## GaPuF6 (Fm-3m)
r2SCAN+U results
formation energy: -3.48 eV/atom

## Ba2AcPaN4 (P2/m)
r2SCAN meta-GGA results
formation energy: -1.27 eV/atom

## Ag3OsBr2Cl6 (C2/m)
r2SCAN+rVV10 results
formation energy: -0.61 eV/atom

## LuPt2Si (Pnma)
r2SCAN meta-GGA results
formation energy: -1.24 eV/atom

## Y2Pt3CuSn4 (P-4m2)
r2SCAN meta-GGA results
formation energy: -0.74 eV/atom

## Rb2ZnCoF6 (Fm-3m)
r2SCAN+U results
formation energy: -2.75 eV/atom

## Pd8PtTe2 (C2/m)
r2SCAN meta-GGA results
formation energy: -0.19 eV/atom

## ZnV3O(PO4)3 (P21)
r2SCAN+U results
formation energy: -2.43 eV/atom